DFT results

- amorphous In-Ga-Zn oxide (In:Ga:Zn = 1:1:2), H on metal at an O vacancy holding two H (charge +2): HSE06 on r2SCAN geometries (remark: such values missed their lab check, which had only other elements; a learned potential made the glass; some sites include a lasting rearrangement of the glass) size of the quadrupole coupling C_Q of ²H (mean over 8 sites) 0.049 MHz, size of the quadrupole coupling C_Q of ²H (lowest of 8 sites) 0.034 MHz, size of the quadrupole coupling C_Q of ²H (highest of 8 sites) 0.066 MHz, scatter (1σ) of the size of the quadrupole coupling C_Q of ²H (over 8 sites) 0.012 MHz
- amorphous 4:1:1 indium-gallium-zinc oxide, hydroxyl's H at interstitial H (charge -1; with two electrons trapped on metals): r2SCAN (remark: such values missed their lab check, which had only other elements; a learned potential made the glass; some sites may ionize in a larger cell; some sites aren't minima in HSE06; most sites include a lasting rearrangement of the glass; most sites are probably less stable than at charge +1) size of the quadrupole coupling C_Q of ²H (mean over 30 sites) 0.242 MHz, size of the quadrupole coupling C_Q of ²H (lowest of 30 sites) 0.140 MHz, size of the quadrupole coupling C_Q of ²H (highest of 30 sites) 0.298 MHz, scatter (1σ) of the size of the quadrupole coupling C_Q of ²H (over 30 sites) 0.047 MHz, size of the quadrupole coupling C_Q of ²H (mean over the 7 sites where its O is bonded to 2 In) 0.223 MHz, size of the quadrupole coupling C_Q of ²H (mean over the 7 sites where its O is bonded to 2 In and 1 Zn) 0.243 MHz
- low-density a-InGaZnO₄ (ρ = 4.75 g/cm³), H on metal at an O vacancy holding one H (charge +1): LAK on r2SCAN geometries (remark: such values missed their lab check, which had only other elements; a learned potential made the glass; some sites include a lasting rearrangement of the glass) size of the quadrupole coupling C_Q of ²H (mean over 24 sites) 0.060 MHz, size of the quadrupole coupling C_Q of ²H (lowest of 24 sites) 0.030 MHz, size of the quadrupole coupling C_Q of ²H (highest of 24 sites) 0.085 MHz, scatter (1σ) of the size of the quadrupole coupling C_Q of ²H (over 24 sites) 0.015 MHz
- amorphous Ga-Zn oxide (Ga:Zn = 1:1), hydroxyl's H at interstitial H (charge +1): LAK on r2SCAN geometries (remark: such values missed their lab check, which had only other elements; a learned potential made the glass; some sites include a lasting rearrangement of the glass) size of the quadrupole coupling C_Q of ²H (mean over the 9 sites where its O is bonded to 1 Ga and 2 Zn) 0.211 MHz, size of the quadrupole coupling C_Q of ²H (mean over the 5 sites where its O is bonded to 3 Zn) 0.269 MHz
- amorphous In-Zn oxide (In:Zn = 1:1), H on metal at an O vacancy holding one H (charge -1; with two electrons trapped on metals): LAK on r2SCAN geometries (remark: such values missed their lab check, which had only other elements; a learned potential made the glass; most sites may ionize in a larger cell; some sites aren't minima in HSE06; most sites are probably less stable than at charge +1) size of the quadrupole coupling C_Q of ²H (mean over 18 sites) 0.058 MHz, size of the quadrupole coupling C_Q of ²H (lowest of 18 sites) 0.034 MHz, size of the quadrupole coupling C_Q of ²H (highest of 18 sites) 0.076 MHz, scatter (1σ) of the size of the quadrupole coupling C_Q of ²H (over 18 sites) 0.014 MHz, size of the quadrupole coupling C_Q of ²H (mean over the 3 sites where it's bonded to 2 In) 0.067 MHz, size of the quadrupole coupling C_Q of ²H (mean over the 4 sites where it's bonded to 1 In and 1 Zn) 0.060 MHz
- a-In-Zn-O (cation ratio In:Zn = 5:1), hydroxyl's H at an O vacancy holding two H (charge +2): LAK on r2SCAN geometries (remark: such values missed their lab check, which had only other elements; a learned potential made the glass; some sites include a lasting rearrangement of the glass) size of the quadrupole coupling C_Q of ²H (mean over 7 sites) 0.240 MHz, size of the quadrupole coupling C_Q of ²H (lowest of 7 sites) 0.149 MHz, size of the quadrupole coupling C_Q of ²H (highest of 7 sites) 0.298 MHz, scatter (1σ) of the size of the quadrupole coupling C_Q of ²H (over 7 sites) 0.056 MHz
- amorphous 10:1:1 indium-gallium-zinc oxide, H on metal at interstitial H (charge -1): r2SCAN (remark: such values missed their lab check, which had only other elements; a learned potential made the glass; some sites aren't minima in HSE06; some sites include a lasting rearrangement of the glass; most sites probably have a lower form) size of the quadrupole coupling C_Q of ²H (mean over 28 sites) 0.050 MHz, size of the quadrupole coupling C_Q of ²H (lowest of 28 sites) 0.020 MHz, size of the quadrupole coupling C_Q of ²H (highest of 28 sites) 0.095 MHz, scatter (1σ) of the size of the quadrupole coupling C_Q of ²H (over 28 sites) 0.017 MHz, size of the quadrupole coupling C_Q of ²H (mean over the 5 sites where it's bonded to 1 In) 0.051 MHz, size of the quadrupole coupling C_Q of ²H (mean over the 16 sites where it's bonded to 2 In) 0.051 MHz
- a-In-Ga-O (cation ratio In:Ga = 1:1), H on metal at an O vacancy holding one H (charge +1): LAK on r2SCAN geometries (remark: such values missed their lab check, which had only other elements; a learned potential made the glass; some sites aren't minima in HSE06; some sites include a lasting rearrangement of the glass) size of the quadrupole coupling C_Q of ²H (mean over the 14 sites where it's bonded to 1 In and 1 Ga) 0.073 MHz
- amorphous 3:2:1 indium-gallium-zinc oxide, hydroxyl's H at interstitial H (charge -1; with two electrons trapped on metals): LAK on r2SCAN geometries (remark: such values missed their lab check, which had only other elements; a learned potential made the glass; most sites may ionize in a larger cell; some sites aren't minima in HSE06; some sites include a lasting rearrangement of the glass; most sites are probably less stable than at charge +1) size of the quadrupole coupling C_Q of ²H (mean over 32 sites) 0.236 MHz, size of the quadrupole coupling C_Q of ²H (lowest of 32 sites) 0.133 MHz, size of the quadrupole coupling C_Q of ²H (highest of 32 sites) 0.303 MHz, scatter (1σ) of the size of the quadrupole coupling C_Q of ²H (over 32 sites) 0.051 MHz, size of the quadrupole coupling C_Q of ²H (mean over the 9 sites where its O is bonded to 2 In and 1 Ga) 0.217 MHz, size of the quadrupole coupling C_Q of ²H (mean over the 3 sites where its O is bonded to 2 In and 1 Zn) 0.269 MHz